r2SCAN+rVV10 gives ordered MnSe0.5S0.5 [No. 166] a maximum local magnetic moment of 4.29 Bohr magnetons, a spontaneous magnetization of 0.00 T and a magnetic energy difference ΔE = E_other − E_FM (lowest-energy other order) of -116 meV per magnetic atom.
r2SCAN+rVV10 gives SrAgGe [No. 194] a maximum local magnetic moment of 0.14 Bohr magnetons, a spontaneous magnetization of 0.07 T, an unsigned degree of spin polarisation at E_F of 52 % and a magnetic energy difference ΔE = E_other − E_FM (lowest-energy other order) of 17 meV per magnetic atom.
r2SCAN gives Cr2UO6 [No. 162] a maximum local magnetic moment of 2.29 Bohr magnetons, a spontaneous magnetization of 0.00 T and a magnetic energy difference ΔE = E_other − E_FM (lowest-energy other order) of -50 meV per magnetic atom.
r2SCAN predicts that Gd2FeH6 [No. 225] has a maximum local magnetic moment of 7.08 Bohr magnetons, a spontaneous magnetization of 2.17 T, an unsigned degree of spin polarisation at E_F of 100 % and a magnetic energy difference ΔE = E_other − E_FM (lowest-energy other order) of 52 meV per magnetic atom.
r2SCAN+rVV10 predicts that NaPr2Br6 [No. 147] (remark: 4f moments left out) has a maximum local magnetic moment of 0.08 Bohr magnetons, a spontaneous magnetization of 0.02 T and an unsigned degree of spin polarisation at E_F of 0.0 %.
r2SCAN+rVV10 gives CaMn2As2 [No. 164] a maximum local magnetic moment of 4.02 Bohr magnetons, a spontaneous magnetization of 0.00 T and a magnetic energy difference ΔE = E_other − E_FM (lowest-energy other order) of -342 meV per magnetic atom.
r2SCAN+rVV10 gives Lu2FeCF2 [No. 71] a maximum local magnetic moment of 1.85 Bohr magnetons, a spontaneous magnetization of 0.00 T, an unsigned degree of spin polarisation at E_F of 0.0 % and a magnetic energy difference ΔE = E_other − E_FM (lowest-energy other order) of -231.5 meV per magnetic atom.
r2SCAN+rVV10 predicts that LaAcCrS4 [No. 107] has a maximum local magnetic moment of 2.98 Bohr magnetons, a spontaneous magnetization of 0.00 T and a magnetic energy difference ΔE = E_other − E_FM (lowest-energy other order) of -76 meV per magnetic atom.